According to PBEsol+DMFT, LaRhGeO (100) (P4/nmm, No. 129) (8.2 Å thick film) has a largest persistent d-electron local moment in the paramagnet of 0.054 Bohr magnetons and a largest equal-time local magnetic moment of any d shell of 1.196 Bohr magnetons.
At the HSE06 level, RbKMnF6 (110) (F-43m, No. 216) (5.9 Å thick film) shows an avg. NN distance rNN of 2.020 Å, a film thickness (nucleus to nucleus) of 5.127 Å and a minimum nearest-neighbour distance of 1.788 Å.